Simulation summary

Compound; Space group; Case; Method; Theoretical electronic band gap [eV]
Li₂NaCs₂Br₅; #1; ε_[100] = -3%, uniaxial; HSE12; 5.87
GaIn3N2Sb2; Pm; -1.2% uniaxial strain along [001]; r²SCAN; 0.00
C₈H₄As₂; #14; under 2 GPa pressure; DSH; 2.15
Hg2Cd4S3Se3; P3m1; at 2 GPa; HSE06; 1.04